PBE run on Ga2MoO6 (P42/mnm) finished: hole mass (harmonic mean over directions) = 1.782 m_e, shear modulus (Hill average) = 89.16 GPa, Young's modulus (Hill average) = 230.7 GPa, elastic constant C11 = 240.7 GPa, elastic constant C12 = 155.8 GPa
r²SCAN run on α-cristobalite silicon dioxide, -1.2% uniaxial strain parallel to [100] finished: hole mass (harmonic mean over directions) = 1.915 m_e, energy relative to the unstrained cell = 0.646 meV/atom, uniaxial stress, positive in tension = -0.610 GPa
PBE run on wurtzite zinc(II) oxide finished: hole mass (harmonic mean over directions) = 0.406 m_e; vs experiment: hole mass = 0.59 m_e (wurtzite, single value)
r²SCAN run on AlGa3AsP3 (R3m, no. 160) finished: hole mass (harmonic mean over directions) = 0.237 m_e